Simulation summary

With LAK on r²SCAN geometries, we obtain for crystalline silicon (Fd-3m) with 7.7×10²⁰ cm⁻³ of arsenic impurities occupying 1.56% of the lattice sites (periodically repeated neutral dopants, lattice constants fixed at the undoped r2SCAN values, no SOC) (remark: not checked against measurements) a band velocity relative to the undoped band's (corrected for the array's band folding, at the Fermi surface) of 0.97, a spectral weight kept by the unfolded band (at the Fermi surface) of 80 %, a share of the band on As (at the Fermi surface) of 6.2 % and a share of the band on the replaced atom before doping (at the Fermi surface) of 1.6 %.

With LAK on r²SCAN geometries, we obtain for B-doped Si3Ge (P-4m2, 6.25% of Ge sites substituted, 7.5×10²⁰ cm⁻³) (ordered alloy, periodic dopants in charge state q = 0, undoped lattice parameters from r2SCAN, w/o SOC) (remark: not checked against measurements) a band velocity relative to the undoped band's (corrected for the array's band folding, at the Fermi surface) of 0.99, a spectral weight kept by the unfolded band (at the Fermi surface) of 98 %, a share of the band on B (at the Fermi surface) of 1.9 % and a share of the band on the replaced atom before doping (at the Fermi surface) of 2.1 %.